Simulation summary

ZB GaAs, complex of a gallium-on-arsenic antisite and a tellurium-on-arsenic substitution, charge 0, spin 1/2, about Cs symmetry, nucleus: Ga with 3 As at 2.45 to 2.47 Å and 1 Ga at 2.56 Å, 2.56 Å from the atom with the most spin
functional: DD-PBE0 on HSE06 geometries
remark: the isotropic part lacks core polarization
⁶⁹Ga isotropic hyperfine coupling: 406 MHz
dipolar hyperfine coupling T(⁶⁹Ga) (A∥ = A_iso + 2T): 60.4 MHz

Ho-doped polar orthorhombic HfO2 (Pca2₁) with Ho on 18.8% of cation sites and charge-compensating vacancies on 4.69% of O sites, stress-free, one quasi-random Hf26Ho6O61 cell
functional: HSE06
remark: not checked against measurements; the polar phase is strongly distorted
a-axis length: 5.224 Å
cell parameter b: 5.111 Å
c-axis lattice constant: 5.135 Å

the aqueous cleavage of the Si-N bond of SiF3-NHCH3 (a cluster model of SiCN) by water, 3 further explicit waters, in pure water, associative path
functional: ωB97M-V/C-PCM//B3LYP-D4
remark: this method missed its lab check; ωB97M-V's Si-N barriers are far below those from measured etch rates
Δ‡G at 25 °C (greatest increase from the reactants or any preceding local minimum): 46.8 kJ/mol
log10 of the per-bond transition state theory rate in s⁻¹ at 25 °C in pure H2O: 4.6

monoclinic ZrO2, arsenic-on-oxygen substitution, on the O site with 3 Zr neighbours at a mean 2.09 Å, net spin 1 μB at charge 0 and 0 μB at charge -1
functional: r²SCAN + one-dimensional multiphonon theory with HSE06 coupling
remark: it has rearranged away from the named sites; one charge is never the lowest (negative U); such values missed their lab check badly, and real capture can be far faster
electron-capture cross section of the 0 charge state at room temperature, direct multiphonon process: 2.1e-16 cm²

amorphous InGaZnO_x (In/Ga/Zn molar ratio 2/1/3), O atom (bonded to 1 In and 3 Zn; 3.52 Å from the defect) at interstitial H (charge +1; as a hydroxyl; nearest metals In at 2.7 Å, In at 2.8 Å, Zn at 2.8 Å, Zn at 2.8 Å and Ga at 3.1 Å)
functional: LAK on r²SCAN geometries
remark: such values missed their lab check; a learned potential made the glass; includes a lasting rearrangement of the glass
nuclear quadrupole coupling constant C_Q of ¹⁷O: -1.80 MHz

bare MgO(100) surface with no adsorbates, band of the C-H stretch of CH3 bonded to N (the highest in wavenumber of 3 such; 2 modes per cell) at the reacting site after the step SiMe3(NMe2) → SiMe3* + NMe2*, 1.4 nm² cell
functional: HSE06-D3(BJ)
remark: not checked against measurements; the product may have lower forms
infrared intensity per cell for polarization perpendicular to the surface: 5.5 km/mol

cleavage of the In–N bond by aqueous OH⁻ in the InCl2(H2O)-NH2 cluster model of InN, 3 further explicit waters, etchant at 1 mol/L, hydrolysis
functional: ωB97M-V/C-PCM//B3LYP-D4
remark: this method missed its lab check; includes the metal's uptake of water; the metal may hold too few waters
G_rel of the product complex (25 °C, reference: infinitely separated reactants): -44.2 kJ/mol

hydrogen-terminated Si(001)-2×1 surface, reaction GeH3SiH3(g) + H* → SiH3* + GeH4(g) (exchange with a surface group; the molecule's Si atom gives one of its own H atoms to the leaving group, and takes the surface's) at a surface Si atom, 2.36 nm² cell
functional: transition-state theory on RPBE//r²SCAN+rVV10
remark: not checked against measurements; a lower path may exist
log10 of the number of barrier crossings per second per free site from the gas at 1 Torr and 400 °C: -12.5
log10 of the number of barrier crossings per second per free site from the gas at 1 Torr and 600 °C: -9.0
log10 of the number of barrier crossings per second per free site from the gas at 1 Torr and 800 °C: -6.7
log10 of the number of barrier crossings per second per free site from the gas at 1 Torr and 1000 °C: -5.2

AuAl2 (space group Fm-3m), Ge on Al's site
functional: RPBE on r²SCAN geometries
remark: not checked against measurements
solution energy of Ge relative to bulk Ge and bulk Al: 0.94 eV

amorphous In-Ga-Zn oxide (In:Ga:Zn = 1:4:1), Ga atom (bonded to 4 O; 3.69 Å from the defect) at interstitial H (charge -1; as a hydroxyl; nearest metals Ga at 2.3 Å, Zn at 2.6 Å, Ga at 2.6 Å, In at 2.8 Å and Zn at 2.9 Å)
functional: r²SCAN
remark: not checked against measurements; a learned potential made the glass; metals trap two of the electrons, and in HSE06 such forms are almost never as stable as charge +1; includes a lasting rearrangement of the glass; without the cell's charged background, about 0.2 eV higher per unit of positive charge; with the core hole its sign may differ
Ga 1s BE shift (initial state only) vs. mean Ga BE of the defect-free film: 0.13 eV
initial-state Ga 1s core-level binding energy shift relative to the same atom in the defect-free structure: 0.05 eV

dimerized diamond(100)-(2×1) surface with a full monolayer of H, one per dimer atom, etch step (*C)2(*CH)CH + H(g) → (*C)2CH2 + *CH• (H• breaking the C-C dimer bond), 1.01 nm² cell
functional: ωB97M-V//r²SCAN+rVV10 with a CCSD(T) cluster correction
remark: not checked against measurements; its electronic state is in doubt
pre-reaction adsorption energy, negative for a bound state: 0.02 eV

fluorinated α-Al2O3(0001), with 10.2 F per nm², reaction Al* + F* + iPrOH(g) → Al(OiPr)* + HF(g) at a top Al atom (originally bonded to 3 F and 3 O), in a rebuilt form of the surface, 1.37 nm² cell
functional: RPBE//r²SCAN+rVV10
remark: not checked against measurements; the surface has many rebuilt forms, and lower ones may exist
reaction energy of ligand uptake: -0.17 eV